DFT results

Task: estimate the HSE06 result for a vacancy–lithium defect pair (V_{O}–Li_{Zn}) in OZn (q = 0, S = 1/2, approximate Cs symmetry) (remark: this charge is never the stable one).
Answer: total spin population on the Li atoms 0.05 electrons, total spin population on the O atoms 0.32 electrons and total spin population on the Zn atoms 0.63 electrons

Task: estimate the r2SCAN on HSE06 geometries result for Li on Mg's site next to Ti on Mg's site in MgO in Fm-3m (charge 0, spin 1/2, about Cs symmetry).
Answer: total spin population on the Li atoms 0.00 electrons, total spin population on the Mg atoms 0.01 electrons, total spin population on the O atoms 0.10 electrons and total spin population on the Ti atoms 0.88 electrons